DFT results

When KAg5Cl8 (potassium silver chloride) in P-1 is calculated with r2SCAN+rVV10, the m*h (14° off [1−1−1]) is 1.1 m0, the m*h (9° off [01−1]) is 4.3 m0 and the m* of holes at 23° from the a-axis is 8.8 m0.
We ran r2SCAN shifted to the HSE06 gap on Tl3Cu3V2S8 (thallium copper vanadium sulfide) in C2 and found that its static index of refraction (electronic only) is 2.67, its optical dielectric constant is 7.13, its n(589 nm) is 3.11, its long-wavelength Δn is 0.156, its birefringence at 589 nm is 0.229 and its direct optical absorption onset E_onset at 1 μm⁻¹ is 2.19 eV.
When AgV2O6H in C2/c is calculated with DFT-r2SCAN, the H 1s PDOS per atom integrated over occupied states is 0.3 and the band center ε_1s − E_VBM of occupied H states is -7.45 eV.
When the Sr-Pt-Cu compound Sr4PtCu3 in Pmm2 is calculated with DFT-r2SCAN, the Pt 5d PDOS per atom integrated over occupied states is 9.5, the barycentre of the filled part of the Pt 5d band referenced to the Fermi energy is -2.89 eV, the Cu 3d PDOS per atom integrated over occupied states is 9.9 and the barycentre of the filled part of the Cu 3d band referenced to the Fermi energy is -2.88 eV.